scandium indium sulfide (ScInS<sub>3</sub>) (Cmc2<sub>1</sub>, orthorhombic)
functional: DD-RSH-CAM with spin-orbit coupling
calculated bandgap: 3.4 eV

MnGeO<sub>3</sub> ilmenite
functional: r2SCAN+rVV10
ΔH<sub>f</sub>: -2.0 eV/atom

zinc titanium tantalum fluoride (Zn<sub>8</sub>Ti<sub>7</sub>TaF<sub>48</sub>) (R-3, rhombohedral)
functional: r2SCAN0
remark: the magnetic order is undecided
highest magnetic moment on any atom: 0.25 μ_B
J<sub>s</sub>: 0.01 T

Pd15P2 (R-3), (10-14) surface
functional: r2SCAN
work function: 4.9 eV

La6GaSi2 (Immm)
functional: r2SCAN+rVV10
incompressibility: 44 GPa

Y2IrSi (Amm2)
functional: r2SCAN
calculated bandgap: 0.0 eV

La<sub>3</sub>Ru<sub>2</sub>Sn<sub>3</sub> intermetallic (Cmcm, orthorhombic), (0 1 0) surface
functional: RPBE
RPBE adsorption energy of N: -0.65 eV

CuGeAsTe (R3m, rhombohedral), (0001) surface
functional: RPBE
RPBE adsorption energy of N: 1.53 eV